formula & space group & case & functional & result \\
\hline
SnGa₂Zn₂ & P3̄m1, trigonal & - & PET-OMat-S (machine-learned potential) & lowest optical phonon at the zone centre (negative if imaginary) 65.30 cm⁻¹ \\
Ga2Al2As3Sb & Cmm2 & +2% uniaxial strain along [010] & DFT-r2SCAN & lowest optical phonon at the zone centre (negative if imaginary) 74.24 cm⁻¹ \\
Bi₂Cu₂O₂SSe & P4mm, tetragonal & -1.2% uniaxial strain along [001] & MACE-MPA-0+D3(BJ) (machine-learned potential) & lowest optical phonon at the zone centre (negative if imaginary) 54.97 cm⁻¹ \\
Nb₂PdS₄Se₂ & C2/m, monoclinic & - & r²SCAN+D3(BJ) & lowest optical phonon at the zone centre (negative if imaginary) 78.81 cm⁻¹ \\
antifluorite Mg₂Si & - & +1.5% biaxial strain in the (110) plane & DFT-PBEsol & lowest optical phonon at the zone centre (negative if imaginary) 246.2 cm⁻¹ \\
In₃CuIrTi₃ & P6̄, hexagonal & - & DFT-PBEsol & lowest optical phonon at the zone centre (negative if imaginary) 82.45 cm⁻¹ \\
Co₄IrNb & F4̄3m, cubic & - & DFT-r2SCAN & lowest optical phonon at the zone centre (negative if imaginary) 115.3 cm⁻¹ \\
GaIn₃Se₃S & Cm, monoclinic & - & rVV10 & lowest optical phonon at the zone centre (negative if imaginary) 41.48 cm⁻¹ \\
Cs₃SO₄F & P4̄3m, cubic & - & vdW-DF3-opt2 & lowest optical phonon at the zone centre (negative if imaginary) -37.23 cm⁻¹ \\
Pb₅Se₄Te & R3̄m, rhombohedral & at 6 GPa & DFT-PBEsol & lowest optical phonon at the zone centre (negative if imaginary) 40.85 cm⁻¹ \\
Al₃InSb₄ & Cm, monoclinic & - & DFT-r2SCAN & lowest optical phonon at the zone centre (negative if imaginary) 43.03 cm⁻¹ \\
Mg2La2Pd & I4/mmm & on the lattice of Mg2Sc2Pd & HISS & lowest optical phonon at the zone centre (negative if imaginary) 62.08 cm⁻¹ \\
NbTiO₄ & I4̄m2, tetragonal & -1% uniaxial strain along [001] & DFT-r2SCAN & lowest optical phonon at the zone centre (negative if imaginary) 95.92 cm⁻¹ \\
ZnGa₃Ir₄ & P4/mmm, tetragonal & - & PET-OMat-S (machine-learned potential) & lowest optical phonon at the zone centre (negative if imaginary) 52.70 cm⁻¹ \\
GaNb₂P & R3̄m, rhombohedral & - & PET-MAD-S 1.6 (machine-learned potential) & lowest optical phonon at the zone centre (negative if imaginary) 155.3 cm⁻¹ \\
Ag₂CaSeTe & P3m1, trigonal & - & DFT-PBEsol & lowest optical phonon at the zone centre (negative if imaginary) 55.30 cm⁻¹ \\
Fe5Ga & C2/m & +2.4% uniaxial strain along [010], other dimensions held & PET-OMat-S (machine-learned potential) & lowest optical phonon at the zone centre (negative if imaginary) 121.7 cm⁻¹ \\
WC-type NbN & P-6m2 & +1.2% shear strain between [11-20] and [0001] & SOGGA & lowest optical phonon at the zone centre (negative if imaginary) 525.3 cm⁻¹ \\
NbVAu2 & P4/mmm & +1.5% biaxial strain in the (110) plane & optB88-vdW & lowest optical phonon at the zone centre (negative if imaginary) 67.39 cm⁻¹ \\
Li2GeMoN4 & I-4 & +2% biaxial strain in the (001) plane & DFT-PBEsol & lowest optical phonon at the zone centre (negative if imaginary) 235.7 cm⁻¹ \\
Zn₂MgS₃ & P3m1, trigonal & on the lattice of MgCd2S3 & DFT-PBEsol & lowest optical phonon at the zone centre (negative if imaginary) 41.01 cm⁻¹ \\
SnAu₅ & R32, rhombohedral & at 5 GPa & DFT-r2SCAN & lowest optical phonon at the zone centre (negative if imaginary) 40.35 cm⁻¹ \\
In₃BN₃P & P3m1, trigonal & -1% biaxial strain in the (11-20) plane & MACE-MPA-0 (machine-learned potential) & lowest optical phonon at the zone centre (negative if imaginary) 45.48 cm⁻¹ \\
β-HfBaP₂O₈ & - & - & DFT-PBEsol & lowest optical phonon at the zone centre (negative if imaginary) -49.57 cm⁻¹; mean electronic relative permittivity 3.063; long-wavelength refractive index (mean over directions) 1.750; birefringence (extraordinary less ordinary index) -0.002 \\